First-principles data

Q: What does r2SCAN give for a neutral Sb vacancy (V_{Sb}) in AuSnSb₂ (space group I-42d, #122) (periodic cell with 32 atoms)?
A: The density of states within about 0.4 eV of the Fermi level is 0.487 states/eV per atom.

Task: estimate the r2SCAN+SOC result for Ta3W3Mo2 (space group Amm2).
Answer: density of states within about 0.4 eV of the Fermi level 0.571 states/eV per atom

Task: estimate the PET-MAD-S 1.6 (machine-learned potential) result for a neutral W vacancy (V_{W}) (site 1 of 4) in Ta₂W₄CN₅ (space group P3m1, #156) (supercell size: 48 atoms, reference: pure elements).
Answer: formation energy -0.3 eV

Task: estimate the r2SCAN+rVV10 result for the LaYAu₄ (110) surface (space group P4/mmm, #123) (10.6 Å thick).
Answer: work function 3.4 eV

Task: estimate the PBEsol result for Nb substituting for Pb in PbO2 (space group Pnma) (12.5% Nb).
Answer: density of states within about 0.4 eV of the Fermi level 0.100 states/eV per atom

Q: What does PBEsol give for BaTeSe₂ (space group P4mm, #99)?
A: The volume is 30 Å³/atom.

Task: estimate the PET-OMAD-S (machine-learned potential) result for a Sn-for-Ti substitution (Sn_{Ti}) (site 1 of 2) in ZrTi₂NbN₄ (space group P4mm, #99) (on 1 of 8 sublattice sites).
Answer: substitution energy 6.0 eV

Task: estimate the BLYP result for Pb8SSe7 (space group Pmmm).
Answer: theoretical widest gap near the Fermi level 0.440 eV and theoretical gap between filled and empty levels 0.440 eV

Task: estimate the PBEsol result for Ca substituting for La in La6NbO12 (space group R-3) (1 in 12) (remark: doubtful: the average over energy may be far from the value at the Fermi level itself, and can even change the other way).
Answer: density of states within about 0.4 eV of the Fermi level 0.857 states/eV per atom

Task: estimate the optPBE-vdW result for the (10-10) surface of NpIrSn (space group P-62m) (19.0 Å film).
Answer: theoretical band gap 0.0 eV

Task: estimate the HSE03 result for neutral O at an interstitial site (Oᵢ) in AuAg₁₄Bi (space group Amm2, #38) (periodic cell with 32 atoms).
Answer: density of states within about 0.4 eV of the Fermi level 0.254 states/eV per atom

Task: estimate the vdW-DF-C09 result for a neutral P vacancy in CaP2O4H4 (space group C2/c) (44-atom cell).
Answer: net spin moment of the cell 1 μB and largest spin moment on one atom 0.484 μB